Computed values

r2SCAN on r2SCAN+rVV10 geometries gives a C atom (bonded to 3 H, and to Ru of the surface) of intact adsorbed CH3 on 1 ML H(fcc)/Ru(0001) (coverage 0.99 per nm²) (remark: at best metastable, as a reacted form is lower) a Bader charge of C (ground state) of -0.14 e, a Bader charge of C (with the core hole, counting its charge) of -1.13 e and an adsorbate's gain of Bader electrons with the core hole (which overstates the charge transfer) of 0.68. r2SCAN on r2SCAN+rVV10 geometries predicts that a C atom (in C5H5; bonded to H and 2 C; C-C 1.36 to 1.47 Å; one of 2 alike) of the adsorbed product of the step MgCp2 → Mg(C5H5)* + C5H5* on unpassivated silicon (100) in the p(2×2) tilted-dimer structure (coverage 0.85 per nm²) (remark: the product may have lower forms) has a Bader charge of C (ground state) of -0.02 e.